r2SCAN meta-GGA run on B3AlN2P2 in P3m1, #156 finished: hole mass (harmonic mean over directions) = 0.360 m_e
r2SCAN meta-GGA run on Sr3Si2Sb4 in C2/c, #15 finished: hole mass (harmonic mean over directions) = 0.327 m_e
PW91 run on SrAl2TiO6 in R32, #155, at a pressure of 7.5 GPa finished: hole mass (harmonic mean over directions) = 1.339 m_e
r²SCAN+rVV10 run on Sc3YB2N6 in Cm, #8 finished: hole mass (harmonic mean over directions) = 1.496 m_e
GLLB-SC run on OsSb2 in Pnnm, #58 finished: hole mass (harmonic mean over directions) = 0.365 m_e
GGA-PBEsol run on MgCd3S4 in R3m finished: hole mass (harmonic mean over directions) = 0.372 m_e
GGA-PBEsol run on SrNiSi2O6 in C2/c, #15, at the lattice parameters of CaNiSi2O6 (remark: doubtful) finished: hole mass (harmonic mean over directions) = 8.103 m_e
AM05 run on Ti2N2O in Cmc2_1, #36, -1.5% equibiaxial strain in (010) (remark: doubtful) finished: hole mass (harmonic mean over directions) = 1.976 m_e
MS2 run on wurtzite ZnSe in P63mc, +0.75% biaxial strain in the (0001) plane finished: hole mass (harmonic mean over directions) = 0.294 m_e, energy relative to the unstrained cell = 0.892 meV/atom, mean in-plane stress, positive in tension = 0.969 GPa; vs observed: unstrained ZnSe (zincblende, F-43m): hole mass 0.6 m_e (300 K)
GGA-PBE run on MgZnSi2N4 in Pc, #7, +2% equibiaxial strain in (001) finished: hole mass (harmonic mean over directions) = 1.226 m_e, energy relative to the unstrained cell = 8.962 meV/atom, mean in-plane stress, positive in tension = 6.752 GPa
r2SCAN meta-GGA run on Na4SnS4 in P-42_1c, #114 finished: hole mass (harmonic mean over directions) = 1.104 m_e
r²SCAN+rVV10 run on Ge3ZrSn2O9 in Cmmm, #65 (remark: doubtful) finished: hole mass (harmonic mean over directions) = 0.637 m_e
r²SCAN+rVV10 run on Hg2CrO4 in C2/c, on the lattice of Hg2MoO4 finished: hole mass (harmonic mean over directions) = 0.589 m_e
r2SCAN meta-GGA run on rhombohedral BiAlO3 in R3c, -2.25% biaxial strain in the (0001) plane, other dimensions held finished: hole mass (harmonic mean over directions) = 1.675 m_e, energy relative to the unstrained cell = 16.93 meV/atom, mean in-plane stress, positive in tension = -10.99 GPa
rev-vdW-DF2 run on MgSn3Cd2O6 in P4mm, at 3 GPa finished: hole mass (harmonic mean over directions) = 0.782 m_e
GLLB-SC run on In2ClBr, sheet, in-plane strain: +3%, biaxial finished: hole mass (harmonic mean over directions) = 0.611 m_e